{"compound": "interstitial H in a non-crystalline In-Ga-Zn mixed oxide (In:Ga:Zn = 1:3:2 by moles of metal)", "system": "168-atom model no. 4, EF = E_CBM, chemical potential from ½H2", "method": "HISS", "remark": "a learned potential made the glass; not checked against measurements", "formation energy of the most favorable site in the +1 charge state [eV]": -0.42, "minimum formation energy across sites in the -1 charge state, excluding non-hydride configurations at -1 [eV]": 0.01, "formation energy of the charge -1 defect at its most stable site as an OH group with two electrons trapped alongside [eV]": -0.49}
{"compound": "surface reaction NH2_ads → NH_ads + H_ads on single-crystal Ru(10-15)", "method": "RPBE//rev-vdW-DF2", "activation energy from the adsorbed reactant [eV]": 1.33}
{"compound": "amorphous indium gallium zinc oxide with an atomic ratio of In:Ga:Zn = 2:1:1", "system": "O atom (bonded to 3 In and 1 Zn at 2.04 to 2.23 Å), defect-free, melt-quenched sample 6", "method": "LAK on r2SCAN geometries", "remark": "such values missed their lab check; a learned potential made the glass", "¹⁷O C_Q [MHz]": -1.69}
{"compound": "Cl in place of Si at the WSi2(110) (tetragonal) / TaN(0001) (WC-type, Ta-terminated) coincidence interface", "system": "one impurity atom per 0.71 nm², near-coincidence match of 4:9 surface cells, in-plane rotation 0.2°, misfit accommodated by straining TaN 3.1% and 2.3%", "method": "r2SCAN", "remark": "this method missed its lab check; an idealized interface, with no sites tried inside the TaN; the host has moments that may be an artifact; the conductor would break within itself first", "change in ideal work of separation per segregant atom, Rice-Wang thermodynamic model, segregant on the WSi2 fracture surface (negative if embrittling) [eV]": -3.89, "segregation-induced change in W_sep per unit area (solute staying on the WSi2 fracture surface) [J/m2]": -0.88}
{"compound": "MoCp2Cl2 adsorbed on Mo(110)", "method": "rev-vdW-DF2", "remark": "some starts fell apart, so it may be short-lived", "Mo–H bond length in the adsorbate [angstrom]": 1.79, "maximum C-H bond length within the adsorbate [angstrom]": 1.26, "maximum Mo-Cl bond length within the adsorbate [angstrom]": 2.55}
{"compound": "diamond (111) (H-terminated apart from the reacting site)", "system": "reaction C2H4(g) → C2H4* (addition to dangling bonds; one C atom bonds to each site) at two neighbouring top atoms (bare C and bare C), surface cell area 0.88 nm²", "method": "HSE06-D3(BJ)//r2SCAN+rVV10", "remark": "not checked against measurements; a structure isn't fully relaxed; its electronic state is in doubt", "overall reaction energy, from the separated reactants to the product [eV]": -4.27}
{"compound": "4H-SiC:B (P63mc, [B] = 1.3×10²¹ cm⁻³, 2.78% of Si sites)", "system": "charge-neutral periodic doping, hexagonal site bonded to 4 carbon atoms, cell fixed to the undoped r2SCAN lattice, dopant site symmetry 3m, no spin-orbit interaction", "method": "HSE06 on r2SCAN geometries", "remark": "not checked against measurements; another form is close in energy, and other methods may prefer it", "hole Fermi energy (Ev − EF) with the acceptors replaced by host atoms and their holes compensated by jellium [eV]": 0.228}
{"compound": "entrance-channel complex of the gas-phase RhCl(PF3)2 + SiH2Cl2 → RhH(SiHCl2)Cl(PF3)2 oxidative addition", "system": "multiplicity = 1", "method": "PW6B95-D3(BJ)//ωB97X-D3(BJ)", "remark": "not checked against measurements", "enthalpy minus the summed enthalpies of the isolated reactants, all at 298 K [kJ/mol]": -71.6}
{"compound": "monoclinic hafnia", "system": "(V_O–F_O) defect complex, charge -2, spin 1/2, on the O site with 4 Hf at a mean 2.20 Å and the O site with 3 Hf at a mean 2.08 Å, about C1 symmetry, nucleus: F with 3 Hf at 2.11 to 2.25 Å, part of the defect, 3.77 Å from the atom with the most spin", "method": "r2SCAN on HSE06 geometries", "remark": "in a test radical the isotropic part was over 25% off the all-electron value", "¹⁹F isotropic hyperfine interaction A_iso [MHz]": 6.04, "¹⁹F axial hyperfine parameter (A∥ − a_iso)/2 [MHz]": -1.66}
{"compound": "CF2O on the (110) surface of tungsten", "method": "rev-vdW-DF2", "remark": "this method missed its lab check; some starts fell apart, so it may be short-lived", "energy of adsorption (negative = exothermic) [eV]": -1.32, "formation energy w.r.t. H2O(g) + CH4(g) + HF(g) + H2(g) [eV]": 1.44}
{"compound": "NH3 adsorbed on amorphous SiO2 with 2.1 OSiMe3 and 2.1 OH per nm²", "system": "molecularly adsorbed at 0.69 per nm²", "method": "CCSD(T)-corrected RPA+rSE//r2SCAN+rVV10", "remark": "not checked against measurements; distant slab atoms move, so it may depend on the cell's size; one small patch, and a learned potential made the glass; the surface is metastable, as it has a lower form", "adsorption energy, defined as E(adsorbate/surface) − E(surface) − E(free adsorbate) [eV]": -0.61}
{"compound": "tetragonal GeSi3", "space_group": "P-4m2", "system": "point defect Ir_Si, ordered alloy, 4-fold Si-coordinated 1c site, mean host bond length 2.36 Å", "method": "HSE06", "remark": "this method missed its lab check on levels", "ZPL (e⁻ capture at q = +1) [eV]": 0.47}
{"compound": "3C-silicon carbide", "system": "point defect Pt_C, q = +1, S = 1/2, no scattering by free electrons or holes", "method": "r2SCAN + T-matrix and Boltzmann transport", "remark": "this method missed its lab check on dopants that give free carriers; the defect's scattering is probably a little low; leaves out scattering by the defect's spin or reorientation", "lattice thermal conductivity κL (300 K, 1e17 defects/cm³) [W/(m·K)]": 501, "phonon heat conductivity for 1 × 10¹⁸ defects per cubic centimetre at room temperature [W/(m·K)]": 476, "κL at room temperature with 1 × 10¹⁹ defects/cm³ [W/(m·K)]": 365, "lattice thermal conductivity at room temperature for a defect concentration of 1 × 10²⁰ cm⁻³ [W/(m·K)]": 154}
{"compound": "Al₂Sc", "space_group": "Fd3̄m", "system": "off-center Cl on the Al site", "method": "PBEsol", "remark": "not checked against measurements", "defect formation energy relative to the lowest-energy Cl site at the Al-rich limit where a native defect becomes spontaneous [eV]": 1.02, "defect formation energy relative to the lowest-energy Cl site at the Sc-rich limit where a native defect becomes spontaneous [eV]": 0.00, "formation energy above that of the most favorable Cl site, for chemical potentials at the middle of their allowed range [eV]": 0.00}
{"compound": "ZrO2 in the tetragonal P42/nmc phase with 6.25% germanium substitution on the cation sublattice", "system": "film constrained in plane to the (111) net of the polar phase, biaxially strained by +2%, own lowest-energy orientation, alloy modeled by one Zr30Ge2O64 SQS", "method": "r2SCAN+rVV10", "remark": "the tetragonal cell is distorted, and is tetragonal only on average", "effective number of nearest neighbors of Ge": 4.0, "mean bond length around Ge [angstrom]": 1.796, "effective number of nearest neighbors of Zr": 6.3, "mean bond length around Zr [angstrom]": 2.140, "effective number of nearest neighbors of O": 3.0, "mean bond length around O [angstrom]": 2.100}
{"compound": "electron-impact dissociative attachment of HfCl3 gas forming HfCl2 and Cl⁻", "method": "B2GP-PLYP-D3(BJ)//ωB97X-D3(BJ)", "remark": "not checked against measurements; spin-contaminated", "thermodynamic threshold energy at 0 K [eV]": 1.70}
{"compound": "the reaction Al(N(CH3)2)2(Me-amd)* → Al(N(CH3)2)(Me-amd)* + N(CH3)2* on Al/Co-terminated CoAl(110)", "system": "Me-amd: N,N'-dimethylacetamidinate", "method": "harmonic transition-state theory on rev-vdW-DF2", "remark": "this method missed its lab check on barriers; the program warned about an electronic state; a lower path, on which other bonds change too, may exist", "base-10 logarithm of the forward reaction rate constant in s⁻¹ at 200 °C": 6.3, "base-10 logarithm of the forward reaction rate constant in s⁻¹ at 300 °C": 7.3, "base-10 logarithm of the forward reaction rate constant in s⁻¹ at 400 °C": 8.1, "log10 of the reverse rate constant in s⁻¹ at 300 °C, per site at unit coverages": -0.2, "common logarithm of the reaction probability per molecule striking the surface from the gas at 300 °C": 0.0}
{"compound": "aqueous conversion of [Pb(H2PO4)(H2O)4]⁺ (roughly square pyramidal, singlet, ligand bound by 1 phosphoryl O, protonated at phosphoryl O ×2) to [Pb(H2PO4)(H2O)3]⁺ (seesaw, singlet, ligand bound by 1 phosphoryl O, protonated at phosphoryl O ×2)", "system": "balanced by liquid water; ligand, in any protonation state: phosphate", "method": "r2SCAN-D4/SMD//B3LYP-D4 with no outer waters", "remark": "not checked against measurements", "ΔG⦵ at 25 °C [kJ/mol]": -2.7}
{"compound": "orthorhombic Ta3N5 (tantalum(V) nitride)", "space_group": "Cmcm", "system": "point defect As_i, at the chemical-potential limit giving the lowest formation energy, Δμ(As) = 0 eV (elemental reference)", "method": "r2SCAN with HSE06 band edges", "remark": "a lower state may be missing; the defect may not keep this charge in a larger cell; not checked against measurements", "E_f(q = -2, EF = E_VBM) [eV]": 8.55}
{"compound": "gaseous CuI", "system": "name: copper monoiodide", "method": "ωB97M-V//ωB97X-D3(BJ)", "copper 4s content of the orbital containing the added electron in the relaxed negative ion [%]": 70, "iodine 5p content of the orbital containing the added electron in the relaxed negative ion [%]": 14, "proportion of the added electron's orbital lying outside the occupied shells of the free atoms at the optimized anion geometry [%]": 11, "√⟨r²⟩ of the excess-electron orbital at the anion's equilibrium structure [angstrom]": 2.4}
{"compound": "argutite (germania)", "system": "point defect Ga_Ge, μi = μi(pure element) for every species", "method": "r2SCAN with HSE06 band edges", "remark": "not checked against measurements", "ΔHf (EF = E_VBM + Eg/2) [eV]": 0.28, "most stable charge state with the Fermi level at midgap [e]": -1}
{"compound": "diamond cubic Si", "space_group": "Fd-3m", "system": "As on Si's site next to a vacancy of Si, net spin 1 μB at charge 0 and 0 μB at charge -1", "method": "r2SCAN", "remark": "the spin is unsure; this method missed its lab check", "acceptor ionization energy (-1/0) [eV]": 0.59, "(-1/0) acceptor level below the conduction band [eV]": 0.18}
{"compound": "H2Se adsorbed on bare Rh(111)", "system": "coverage 1.01 per nm², intact", "method": "r2SCAN+rVV10", "remark": "at best metastable, as a reacted form is lower in r2SCAN+rVV10", "shortest bond length between an Se atom of the adsorbate and an Rh atom of the surface [angstrom]": 2.40, "maximum change in Se–H bond length upon adsorption [angstrom]": 0.022}
{"compound": "Cu-for-Ti substitution in amorphous Ti42C17N41", "system": "unweighted average over sites", "method": "PBEsol on r2SCAN geometries", "remark": "not checked against measurements; a learned potential made the glass; some hops differ from the host atom's; sites were chosen for an easy hop of the host's atom", "vacancy binding energy, Eb, with a neighbouring Ti vacancy (positive if attractive) [eV]": 0.27}